DFT-PBEsol predicts that the band of the Si-O stretch of OH bonded to Si (mixed with the bend of OH bonded to Si; motion of the slab's own bonds; the lower in wavenumber of 2 such; 3 modes per cell) at the reacting site before the step Sn-O-H* + HfCl4 → Sn-O-HfCl3* + HCl (earlier: SnCl4 binds at O-H and loses Cl as HCl, then H2O replaces the grafted group's Cl with OH, releasing HCl (three times)) on (101)-oriented alpha-cristobalite SiO₂ with 4.9 Q3 Si-OH surface sites per nm² (lateral cell size 1.6 nm²) has a bond length averaged over the stretching bonds of 1.634 Å.